Simulation summary

| compound | system | functional | remark | result |
|---|---|---|---|---|
| pristine Cu(110) | surface Cu atom (bonded to 11 Cu, and to Mo of the adsorbate; 1.1 Å below the adsorbate-free surface's top heavy atom) beside the adsorbed product of the step MoCl5 → MoCl4* + Cl*, at a coverage of 0.93/nm² | RPBE ΔSCF on r2SCAN+rVV10 geometries | its lab check passed, but had no case like this; the product may have lower forms | Cu 2p3/2 core-level binding energy relative to E_F (calibrated against one experimental peak) 932.69 eV; XPS chemical shift of Cu 2p3/2 from the substrate component -0.12 eV |
| pristine Cu2O (111) facet | surface Cu atom (bonded to O, and to Cl of the adsorbate; 0.6 Å below the adsorbate-free surface's top heavy atom) beside reacted SiHCl3 (split into Cl2HSi (on Cu and O) and Cl (on Cu)), at a coverage of 0.81/nm² | r2SCAN ΔSCF on r2SCAN+rVV10 geometries | its lab check passed, but had no case like this; another termination may be more stable; the surface is metastable, as it has a lower form; includes a rearrangement of the slab; its calibration, in a metal, may not carry over; other products may be lower; less sure for a transition metal in a compound | BE(Cu 2p3/2) relative to E_vac of the surface prior to adsorption (single-line experimental calibration) 937.75 eV |